First-principles data

HSE06+SOC run on AuBaLaTe3 in Cmcm, orthorhombic finished: intrinsic carrier concentration ni at T = 600 K = 4.8e+14 per cm³, intrinsic carrier concentration ni at T = 900 K = 4.2e+16 per cm³